Calculated properties

With DFT (r2SCAN), we obtain for ZnGa$_{3}$Al$_{2}$ (space group P-1, no. 2) an Im ε$_{inter}$ at ħω = 0.5 eV of 153, an Im ε$_{inter}$ at ħω = 0.75 eV of 120, an Im ε$_{inter}$ at ħω = 1 eV of 70, an Im ε$_{inter}$ at ħω = 1.25 eV of 45, an Im ε$_{inter}$ at ħω = 1.5 eV of 35 and an Im ε$_{inter}$ at ħω = 2 eV of 34.
With hybrid DFT (HSE06), we obtain for Cs2ZnSiSe4 (space group Fddd) a calculated minimum vertical gap between the valence and conduction bands of 3.54 eV and a calculated energy gap including spin-orbit interaction of 3.49 eV.
Calculations on RhCuGa$_{2}$ (space group Cmme, no. 67) with DFT (r2SCAN) yield an average QTAIM charge of Rh of -0.75 e, an average QTAIM charge of Cu of -0.10 e and an average QTAIM charge of Ga of 0.42 e.
Calculations on RbKMnF$_{4}$ (space group I4mm, no. 107) with r2SCAN+U yield a mean atomic volume of 17 Å³ per atom.
Calculations on Ni2CoSe2 (space group Ibam) with DFT (r2SCAN) yield a mean atomic volume of 14 Å³ per atom.
Calculations on Ta5Mo2 (space group C2/m) with DFT (r2SCAN) yield a DOS at the Fermi level (SOC included) of 0.82 per eV per atom.
With DFT (r2SCAN), we obtain for V$_{4}$Cr$_{3}$Ir (space group P4/mmm, no. 123) a net magnetization of 0.1 μB/atom.
Calculations on KCuAlF$_{6}$ (space group Pnma, no. 62) with DFT (r2SCAN) (remark: elastically unstable) yield a density ρ of 3.56 g/cm³.
With r2SCAN+rVV10 shifted to the HSE06 gap, we obtain for ordered K0.5Li0.5CeSe2 (space group Cmcm) a refractive index at 589 nm for light polarized along a of 2.26, a refractive index n along [010] at λ = 589 nm of 2.22 and a refractive index along the c axis at 589 nm of 2.25.
With hybrid DFT (HSE06), we obtain for RbMg4BiSb2 (space group P4/mmm) a calculated minimum vertical gap between the valence and conduction bands of 1.56 eV, a calculated energy gap including spin-orbit interaction of 0.81 eV and a calculated smallest same-k valence-to-conduction gap with SOC of 1.28 eV.
With hybrid DFT (HSE06), we obtain for KYbSiS$_{4}$ (space group P2$_{1}$, no. 4) a calculated minimum vertical gap between the valence and conduction bands of 2.03 eV.
Calculations on PaTcH5 (space group Immm) with DFT (r2SCAN) yield a Pa-6d N(E$_{F}$) per eV per Pa atom of 0.093, a Pa-5f N(E$_{F}$) per eV per Pa atom of 1.03, a Tc-4d N(E$_{F}$) per eV per Tc atom of 0.16 and a H-1s N(E$_{F}$) per eV per H atom of 0.007.
With DFT (r2SCAN), we obtain for Ca$_{2}$Zn$_{3}$ (space group Cmcm, no. 63) an Im ε$_{inter}$ at ħω = 3 eV of 3.5 and an Im ε$_{inter}$ at ħω = 5 eV of 4.4.
Calculations on Pd$_{3}$Au$_{3}$Zn$_{2}$ (space group P-62m, no. 189) with DFT (r2SCAN) yield a DOS at the Fermi level (SOC included) of 0.28 per eV per atom.
With r2SCAN+rVV10, we obtain for CsScP2Se3S4 (space group C2) a mean atomic volume of 28 Å³ per atom.
Calculations on Ti$_{2}$PtZn (space group I4/mmm, no. 139) with DFT (r2SCAN) yield a Ti-3d N(E$_{F}$) per eV per Ti atom of 0.96, a Pt-5d N(E$_{F}$) per eV per Pt atom of 0.34 and a Zn-3d N(E$_{F}$) per eV per Zn atom of 0.022.